First-principles data

Q: What does HSE give for orthorhombic LaS<sub>2</sub>?
A: The calculated smallest direct gap is 1.876 eV.

Q: What does GGA-PBEsol give for Y<sub>Mg</sub>[0] (4-fold site) in Cu<sub>2</sub>YMg<sub>4</sub> (R-3m) (28-atom cell, chemical potentials of the pure elements)?
A: The E<sub>f</sub> is 0.5 eV.

Q: What does SevenNet-l3i5+D3(BJ) (machine-learned potential) give for a two-dimensional crystal of SnSr<sub>2</sub>I<sub>6</sub> (C2/m) (thickness 1 layer)?
A: The energy of cleavage is 0.2 J/m2.

Task: estimate the HISS result for MgBa<sub>2</sub>S<sub>2</sub>I<sub>2</sub>(1 0 0) surface (I4/mmm) (5.0 Å thick film).
Answer: CBM depth below vacuum 2.3 eV

Task: estimate the MS-B86bl result for Pd<sub>25</sub>Ta<sub>9</sub>Si<sub>2</sub> (Cm) (dopants on nearby sites) (remark: doubtful: it includes the strain energy of another functional's geometry).
Answer: E<sub>int</sub> of the pair (< 0 for attraction) 0.947 eV

Task: estimate the r²SCAN result for Pt<sub>Co</sub> (site 5 of 5) in Ni<sub>3</sub>Co<sub>5</sub>Fe<sub>2</sub> (P3m1) (doped with 5% platinum).
Answer: electronic density of states near the Fermi level (within about 0.4 eV) 0.943 states/eV per atom, spin polarisation of the electronic states near the Fermi level -72.27 %, net μ<sub>spin</sub> per cell 64.25 Bohr magnetons and maximum site-projected spin moment 2.745 Bohr magnetons

Task: estimate the rVV10 result for a two-dimensional crystal of ThCaI<sub>6</sub> (C2/m) (thickness 1 layer).
Answer: CBM depth below vacuum 3.7 eV

Q: What does evGW0@r2SCAN give for Co<sub>Hf</sub> in orthorhombic-II HfO<sub>2</sub> (doped with 12.5% cobalt) (remark: doubtful: the cells may be in different spin or electronic states, so their differences needn't come from the stated change)?
A: The calculated width of the largest electronic gap close to E<sub>F</sub> is 1.834 eV and the calculated electronic gap between occupied and empty levels is 1.834 eV.
When undoped HfO2 (monoclinic, P21/c) is measured, the band gap is 6.0 eV (approximate).

Task: estimate the rVV10 result for a two-dimensional crystal of YHBrI (P6<sub>3</sub>mc) (4-layer-thick film) (remark: doubtful).
Answer: CBM depth below vacuum 2.9 eV

Q: What does GGA-PBEsol give for a neutral Al vacancy in PdNi3Ga3Al (R3) (32-atom cell)?
A: The electronic density of states near the Fermi level (within about 0.4 eV) is 0.472 states/eV per atom.

Q: What does HSE give for Rh<sub>Zn</sub> in ZnAg<sub>2</sub>SiO<sub>4</sub> (Pc) (substitution level 1/4)?
A: The ΔE<sub>sub</sub> is 3.4 eV.

Q: What does MACE-MPA-0 (machine-learned potential) give for Nb<sub>2</sub>TaGe<sub>6</sub> (C222)?
A: The formation energy per atom is -0.3 eV atom⁻¹.

Q: What does LDA give for Zr<sub>2</sub>SO<sub>3</sub>I<sub>4</sub> (P1)?
A: The CBM effective mass is 1.88 mₑ.

Task: estimate the GGA-PBEsol result for Pt substituting for Pd (site 1 of 3) in Pd3Ni (C2/m) (1 in 24).
Answer: cell length a 5.359 angstrom, b-axis lattice constant 5.358 angstrom, c lattice constant 8.072 angstrom, average of the 12 shortest interatomic distances from the doping site 2.681 angstrom and volume change per atom 0.084 %

Task: estimate the HSE result for ordered Mg<sub>0.2</sub>Hg<sub>0.8</sub>S<sub>0.2</sub>Te<sub>0.8</sub> (I-4m2).
Answer: mean atomic volume 33 Å^3/atom

Q: What does r²SCAN give for the (100) surface of CoVO4 (Cmcm) (8.1 Å film)?
A: The CBM depth below vacuum is 6.0 eV.

Task: estimate the r²SCAN result for SnRh<sub>2</sub>Ti (I4/mmm).
Answer: electronic density of states near the Fermi level (within about 0.4 eV) 0.538 states/eV per atom

Task: estimate the GGA-PBEsol result for Mn substituting for Ti in Cr2TiTa2C5 (R3m) (1 in 4) (remark: not the ground state; doubtful: the cells may differ in a second way, such as a distortion that only some of them made, so their differences needn't come from the stated change).
Answer: ΔE<sub>sub</sub> 2.6 eV

Task: estimate the r²SCAN result for ordered Zn<sub>0.5</sub>Hg<sub>1.5</sub>V<sub>2</sub>O<sub>7</sub> (C2).
Answer: formation energy per atom -1.9 eV atom⁻¹

Q: What does r²SCAN give for AlCo<sub>2</sub>Si(1 1 0) surface (Fm-3m) (3.9 Å thick film) (remark: doubtful)?
A: The surface energy per unit area is 1.9 J/m2.

Task: estimate the rVV10 result for Nb<sub>Pt</sub> (site 1 of 2) in Pt<sub>2</sub>Sn<sub>2</sub>TiSe<sub>10</sub> (P3m1) (substitution level 1/6).
Answer: maximum site-projected spin moment 0.422 Bohr magnetons

Task: estimate the LDA result for AlGaTi (I4<sub>1</sub>/amd).
Answer: elastic constant C<sub>33</sub> 223.8 GPa, elastic constant C<sub>44</sub> 91.91 GPa, polycrystalline Poisson's ratio ν (Hill average) 0.220, polycrystalline longitudinal sound velocity 6.622 km/s, aggregate shear-wave velocity V<sub>S</sub> 3.968 km/s and θ<sub>D</sub> from elastic constants 531.2 K

Q: What does HSE give for InSc<sub>2</sub>N(0 0 1) surface (Cmcm) (9.0 Å thick film) (remark: doubtful: it includes the strain energy of another functional's geometry)?
A: The surface energy per unit area is 1.0 J/m2.

Q: What does HSE give for Sn<sub>4</sub>Ni<sub>2</sub>Co(0 0 1) surface (C2/m) (15.0 Å thick film)?
A: The electronic density of states near the Fermi level (within about 0.2 eV) is 0.328 states/eV per atom.

Task: estimate the r²SCAN result for a neutral As vacancy (site 3 of 5) in Ga5AlPAs5 (Cm) (36-atom cell, from the pure elements).
Answer: E<sub>f</sub> 3.9 eV

Task: estimate the GGA-PBEsol result for the (010) surface of Sr2HfTe4 (Pbam) (6.6 Å film).
Answer: valence band maximum below the vacuum level 4.4 eV

Q: What does PET-MAD-S 1.6 (machine-learned potential) give for a neutral Si vacancy (site 5 of 8) in SnGe2Si4 (R3m) (42-atom cell, from the pure elements) (remark: doubtful: a label or description may not fit the structure that was computed)?
A: The E<sub>f</sub> is 1.3 eV.

Task: estimate the PET-OMat-S (machine-learned potential) result for Se<sub>Te</sub> (site 3 of 5) in Ge<sub>7</sub>S<sub>2</sub>Te<sub>5</sub> (Cm) (substitution level 1/15).
Answer: ΔE<sub>sub</sub> -0.2 eV

Q: What does HSE give for TaWVC<sub>3</sub>(11-20) surface (P3m1) (6.1 Å thick film)?
A: The electronic density of states near the Fermi level (within about 0.2 eV) is 0.285 states/eV per atom.

Task: estimate the PET-OMat-S (machine-learned potential) result for Pt<sub>2</sub>YCa (P4/mmm).
Answer: mean atomic volume 22 Å^3/atom

Task: estimate the optB88-vdW result for Ti6Ru5Ir (Immm).
Answer: electronic density of states near the Fermi level (within about 0.4 eV) 0.561 states/eV per atom

Q: What does optPBE-vdW give for Au<sub>Cu</sub> in CuRh<sub>3</sub>Y<sub>2</sub> (R-3m) (substitution level 1/4)?
A: The electronic density of states near the Fermi level (within about 0.4 eV) is 0.750 states/eV per atom.